{"formula": "NbMo3S8", "sg": "Imm2", "xc": "GFN1-xTB (tight binding)", "DOS near E_F (about ±0.4 eV) [states/eV per atom]": 0.329}
{"formula": "TaMoS4", "sg": "P-6m2", "case": "arsenic substituting for sulfur (As_S) (next to 3 Ta), 6.25% As doping", "xc": "optB88-vdW", "DOS near E_F (about ±0.4 eV) [states/eV per atom]": 0.365}
{"formula": "Mo2GaC MAX phase", "sg": "P6_3/mmc", "case": "tin substituting for gallium (Sn_Ga), with 25% tin and +1.2% equibiaxial strain parallel to (0001) in the ordered crystal's frame", "xc": "r2SCAN", "DOS near E_F (about ±0.4 eV) [states/eV per atom]": 0.577}
{"formula": "CaF2-type cobalt disilicide", "case": "germanium substituting for silicon (Ge_Si), 25% Ge doping", "xc": "revPBE", "DOS near E_F (about ±0.4 eV) [states/eV per atom]": 0.380}
{"formula": "palladium diselenide", "sg": "Pa-3", "case": "gold substituting for palladium (Au_Pd), 1/8 substitution", "xc": "PBE", "DOS near E_F (about ±0.4 eV) [states/eV per atom]": 0.571}
{"formula": "Mo2CuNiAl8", "sg": "P4/mmm", "xc": "PBE", "DOS near E_F (about ±0.4 eV) [states/eV per atom]": 0.196}
{"formula": "PbGe3", "sg": "P-4m2", "case": "neutral vacant germanium site (Va_Ge) (next to 4 Ge), 32-atom host supercell", "xc": "PBE+rVV10L", "DOS near E_F (about ±0.4 eV) [states/eV per atom]": 0.361}
{"formula": "cubic dititanium carbide", "case": "neutral vacant titanium site (Va_Ti), 24-atom host supercell", "xc": "PBE", "DOS near E_F (about ±0.4 eV) [states/eV per atom]": 0.722}
{"formula": "Zr2Au", "sg": "I4/mmm", "case": "Ga substituting for Au, 1 in 9", "xc": "r2SCAN", "DOS near E_F (about ±0.4 eV) [states/eV per atom]": 0.642}
{"formula": "CuBiOTe", "sg": "P4/nmm", "case": "fluorine substituting for oxygen (F_O), 1/8 substitution", "xc": "PBE", "DOS near E_F (about ±0.4 eV) [states/eV per atom]": 0.163}
{"formula": "ZrTiGeSi3", "sg": "C2", "xc": "PBE", "DOS near E_F (about ±0.4 eV) [states/eV per atom]": 0.358}
{"formula": "ZrTaNb4N6", "sg": "Cm", "xc": "SCAN", "DOS near E_F (about ±0.4 eV) [states/eV per atom]": 0.308}
{"formula": "Pd4Pt2Ge3", "sg": "Amm2", "xc": "PBEsol", "DOS near E_F (about ±0.4 eV) [states/eV per atom]": 0.238}
{"formula": "MgB2", "sg": "Cmmm", "xc": "optB88-vdW", "DOS near E_F (about ±0.4 eV) [states/eV per atom]": 0.226}
{"formula": "Zr3C2", "sg": "R-3c", "case": "nitrogen substituting for carbon (N_C), 25% N doping", "xc": "vdW-DF-cx", "DOS near E_F (about ±0.4 eV) [states/eV per atom]": 0.633}
{"formula": "Hf3NbN4", "sg": "C2/m", "case": "Na substituting for Hf (site 2 of 2), 8.33% Na", "xc": "PBEsol", "DOS near E_F (about ±0.4 eV) [states/eV per atom]": 0.288}
{"formula": "Ta3NbC4", "sg": "I4/mmm", "case": "neutral Nb vacancy, 32-atom cell", "xc": "PBEsol", "DOS near E_F (about ±0.4 eV) [states/eV per atom]": 0.306}
{"formula": "TiNbC2", "sg": "P4/mmm", "xc": "PBEsol", "remark": "doubtful", "DOS near E_F (about ±0.4 eV) [states/eV per atom]": 0.317, "energy relative to the composition-weighted average of TiC and NbC in their Fm-3m forms [meV/atom]": -24.09}
{"formula": "Na2H", "sg": "P-3m1", "xc": "PBEsol+D3(BJ)", "DOS near E_F (about ±0.4 eV) [states/eV per atom]": 0.204}
{"formula": "AgInTe2", "sg": "R-3m", "case": "Hg substituting for In, 1 in 7", "xc": "r2SCAN", "DOS near E_F (about ±0.4 eV) [states/eV per atom]": 0.448}
{"formula": "Ti2GaAs3", "sg": "P-6m2", "case": "neutral Ga vacancy, 24-atom cell", "xc": "PBE", "DOS near E_F (about ±0.4 eV) [states/eV per atom]": 0.468}
{"formula": "Ga2InAsSb2", "sg": "P3m1", "case": "Te substituting for Sb (next to 1 Ga and 3 In), 1 in 8", "xc": "PBEsol", "DOS near E_F (about ±0.4 eV) [states/eV per atom]": 0.129}
{"formula": "Ta2Nb13C6N9", "sg": "Cm", "case": "two dopants in close proximity", "xc": "r2SCAN", "DOS near E_F (about ±0.4 eV) [states/eV per atom]": 0.430, "E(pair) − E(isolated defects) [eV]": -0.003}
{"formula": "Ta5Si3", "sg": "Fmmm", "case": "neutral Ta vacancy (4-fold site), 32-atom cell", "xc": "PBEsol", "DOS near E_F (about ±0.4 eV) [states/eV per atom]": 0.359}